crystal, method, remark, E_act vs. separately adsorbed reactants [eV]
reaction step from MoO2Br2* and AlH2* to AlH2Br* and MoO2Br* on the Mo(110) facet, rev-vdW-DF2, "this method missed its lab check; only an estimate, as no saddle converged", 0.79
elementary step CHNC(CH3)NC* + O* → CNC(CH3)NC* + OH* on Ru(0001), rev-vdW-DF2, this method missed its lab check, 1.65
Langmuir–Hinshelwood step cyclo[C(CHCH)CHCHCHCH](a) + O(a) → cyclo[C(CHCH)CCHCHCH](a) + OH(a) over Rh(211), r2SCAN+rVV10//rev-vdW-DF2, the same calculation in rev-vdW-DF2 missed its lab check; the slab's lower magnetic state isn't used, 1.00